crystal & system & theory & density of states N(E) averaged over approximately E$_F$ ± 0.2 eV [states/eV per atom] & average band velocity magnitude at E$_F$ [10⁵ m/s] & E(ε) − E(0) [meV atom⁻¹] & mean in-plane normal stress in the tension-positive convention [GPa] \\
\hline
D022 VAl$_3$ & biaxially strained by +0.5% in the (110) plane & PBEsol & 0.253 & 2.005 & 0.743 & 1.624 \\